In5Al3P3As5 (Pm), Sb_As (site 5 of 5), 1 in 10 by GW (G0W0@PBE) -> theoretical widest gap in the density of states around EF 1.249 eV, theoretical gap between the highest occupied and lowest unoccupied levels 1.249 eV
LaRh2Si2N (I4/mmm), (100) surface, 6.0 Å film by PBEsol -> E_vac − EF 4.0 eV